{"compound": "the gas-phase ion-pair formation e⁻ + CF3SH → CF2SH⁺ + F⁻ + e⁻", "system": "parent molecule: trifluoromethanethiol", "method": "ωB97M-V//ωB97X-D3(BJ)", "remark": "not checked against measurements", "reaction threshold energy from thermochemistry at 0 K [eV]": 9.39}
{"compound": "gas-phase negative ion formation via e⁻ + BClI → BI⁻ + Cl", "method": "PBE0-D3(BJ)//ωB97X-D3(BJ)", "remark": "not checked against measurements", "reaction threshold energy from thermochemistry at 0 K [eV]": 3.26}